YAgTe2O8 [I-4] was studied in HSE06 hybrid DFT, where its theoretical minimum direct band gap equals 2.51 eV, its theoretical E_gap with SO coupling equals 2.02 eV and its theoretical minimum direct band gap with spin-orbit coupling equals 2.31 eV.
orthorhombic Al₄LaZn₂ [Cmmm] was studied in r2SCAN meta-GGA, where its mean atomic volume equals 18.8 Å^3/atom.
Within r²SCAN+rVV10, triclinic C₆H₇AuN₄ [P1̄] is found to have a dNN(N–H) of 1.04 Å, a dNN(C–H) of 1.07 Å, a dNN(C–N) of 1.16 Å and a dNN(Au–C) of 1.97 Å.
orthorhombic As₂HfS₂Zr [Imm2] was studied in r2SCAN meta-GGA, where its n(Hf 5d) per atom summed over filled states equals 2.8, its n(Zr 4d) per atom summed over filled states equals 2.8, its n(As 4s) per atom summed over filled states equals 1.6, its occupied As 4s band center relative to the Fermi level equals -10.90 eV, its n(As 4p) per atom summed over filled states equals 3.6 and its occupied As 4p band center relative to the Fermi level equals -3.04 eV.
Within r2SCAN meta-GGA, the 237Np Mössbauer spectrum of tetragonal NpRu₂Si₂ [I4/mmm] is found to have a Np Mössbauer isomer shift with respect to NpAl₂ of 8 mm/s.
Within r2SCAN meta-GGA, rhombohedral Cm₂SeF₄ [R3̄m] is found to have a mean atomic volume of 15.7 Å^3/atom.
Within r²SCAN+rVV10, Rb2Tl2HgBr6 [C2/m] is found to have a theoretical minimum direct band gap with spin-orbit coupling of 2.14 eV.
Within r2SCAN meta-GGA, tetragonal BiO₄Pt₂ [I4₁/a] is found to have an unscreened plasma energy of the conduction electrons of 2.55 eV, a lowest principal unscreened plasma frequency of 0.65 eV, a lowest plasmon energy of 1.62 eV, a width of the transparency window above the plasmon of 0.00 eV, a solar absorptance αs (opaque) of 63 % and a luminous transmittance T_lum for a 10 nm thin film of 70 %.
Within r2SCAN meta-GGA, tetragonal Rh₃Ti₄V [I4/mmm] is found to have an ε2 at 3 eV excluding the intraband (Drude) term of 15 and an ε2 at 5 eV excluding the intraband (Drude) term of 12.
HoRu3B2 [P6/mmm] was studied in r2SCAN meta-GGA, where its electronic DOS at the Fermi energy equals 0.59 per eV per atom.
Within r²SCAN+rVV10, cubic Ba₄LiPa₃S₁₂ [Im3̄m] is found to have a Li-site Vzz of 0.00 ×10²¹ V/m², a Ba-site Vzz of -2.16 ×10²¹ V/m², a ηQ(Ba) of 0.00, an absolute value of eQV_zz/h at the barium nucleus of 12.3 MHz, a highest pure quadrupole resonance frequency of barium of 6.15 MHz and a Pa-site Vzz of -12.0 ×10²¹ V/m².
orthorhombic Ge₃NiSm [Cmmm] was studied in r2SCAN meta-GGA, where its ε2 at 3 eV excluding the intraband (Drude) term equals 15 and its ε2 at 5 eV excluding the intraband (Drude) term equals 11.
Within r2SCAN meta-GGA, monoclinic AgCuF₃ [P2₁/c] is found to have a ratio of bulk modulus to shear modulus of 4.45, a longitudinal speed of sound of 3.95 km/s, a S-wave velocity VS of 1.64 km/s, an average sound velocity of 1.86 km/s, a Debye temperature θD of 238 K and a minimum lattice thermal conductivity κ_min of 0.74 W/m-K.
Within r2SCAN meta-GGA, YCu6In6 [Immm] is found to have a theoretical bandgap energy of 0.00 eV.
Within r2SCAN meta-GGA, orthorhombic CaGe₄Ni₂Y [Amm2] is found to have a shear elastic modulus of 47.6 GPa, a Young modulus of 123 GPa, a Poisson's ratio ν of 0.29, a ρ_calc of 6.23 g/cm³, a bulk modulus of elasticity of 95.0 GPa and an elastic anisotropy (universal index) of 0.27.
Within r2SCAN meta-GGA, cubic Nb₃Sb₂Te₅ [I4̄3m] is found to have a dE_g/dP of 8.9 meV/GPa, a theoretical band gap volume deformation potential of -0.88 eV and a bulk modulus of elasticity of 98.3 GPa.
monoclinic CoF₆Hf [C2/m] was studied in r²SCAN+U+rVV10, where its energy above hull (E_hull) equals 100 meV/atom, its ρ_calc equals 5.60 g/cm³ and its ΔEf with SOC equals -3.336 eV atom⁻¹.
monoclinic Ca₂Cl₈PbV [P2/m] was studied in r²SCAN+U+rVV10, where its effective hole mass along the crystallographic c axis equals 39 m0.
Within GW (G0W0@r²SCAN), orthorhombic neodymium metaphosphate (NdP₃O₉) [C222₁] (remark: 4f levels left out) is found to have a theoretical bandgap energy of 9.08 eV.
tetragonal F₄KO₂Re [P4̄2₁m] was studied in HSE06 hybrid DFT, where its theoretical bandgap energy equals 5.09 eV.
Within r2SCAN meta-GGA, orthorhombic AuS₃ScSn [Pnma] is found to have a ratio of bulk modulus to shear modulus of 1.90, a longitudinal speed of sound of 4.00 km/s, a S-wave velocity VS of 2.23 km/s, an average sound velocity of 2.48 km/s, a Debye temperature θD of 262 K and a minimum lattice thermal conductivity κ_min of 0.59 W/m-K.
orthorhombic Ba₂O₅Sb₂ [Pnma] was studied in r2SCAN meta-GGA, where its dNN(Sb–O) equals 1.93 Å and its dNN(Ba–O) equals 2.67 Å.
Within HSE06 hybrid DFT, monoclinic Mn₅O₁₈Te₃Zn₄ [C2/c] is found to have a max abs(m) in Mn atomic spheres of 4.12 μB.
tetragonal La₂Rh₅SnZn₂ [P4/mbm] was studied in r2SCAN meta-GGA, where its electronic density of states N(EF) with SO coupling equals 0.44 per eV per atom.
Within r2SCAN meta-GGA, orthorhombic Au₃Pt₂Sr₈ [Cmmm] is found to have an ε2 at 0.5 eV excluding the intraband (Drude) term of 61, an ε2 at 0.75 eV excluding the intraband (Drude) term of 38, an ε2 at 1 eV excluding the intraband (Drude) term of 25, an ε2 at 1.25 eV excluding the intraband (Drude) term of 25, an ε2 at 1.5 eV excluding the intraband (Drude) term of 20 and an ε2 at 2 eV excluding the intraband (Drude) term of 7.7.
tetragonal AgAlGa₂La [I4̄m2] was studied in r2SCAN meta-GGA, where its bulk modulus B0 equals 84 GPa.
Within r2SCAN meta-GGA, monoclinic InMg₂Pd₈ [C2/m] is found to have an ε2 at 0.5 eV excluding the intraband (Drude) term of 60, an ε2 at 0.75 eV excluding the intraband (Drude) term of 49, an ε2 at 1 eV excluding the intraband (Drude) term of 42, an ε2 at 1.25 eV excluding the intraband (Drude) term of 30, an ε2 at 1.5 eV excluding the intraband (Drude) term of 24 and an ε2 at 2 eV excluding the intraband (Drude) term of 18.
Within r2SCAN meta-GGA, orthorhombic Co₂Pt [Pnma] is found to have a theoretical E_gap with SO coupling of 0.00 eV.
Within r²SCAN with spin–orbit coupling, orthorhombic Br₃H₃SSn [Pmc2₁] is found to have a spin splitting of the valence band of 0.00 meV, a valence-band spin-splitting constant of 0.20 eV Å, a conduction-band spin splitting of 38 meV and a k-linear conduction-band spin-splitting coefficient of 0.62 eV Å.
Within r2SCAN meta-GGA, FePt8Ga2 [C2/m] is found to have a ρλ product along the least favorable axis of 20.9 ×10⁻¹⁶ Ω m² and a spin polarization of the current of 37 %.
Sr2PtGa3 [Pmm2] was studied in r2SCAN meta-GGA, where its electronic DOS at the Fermi energy equals 0.54 per eV per atom.
cubic CuHfRhZr [F4̄3m] was studied in r2SCAN meta-GGA, where its theoretical bandgap energy equals 0.00 eV.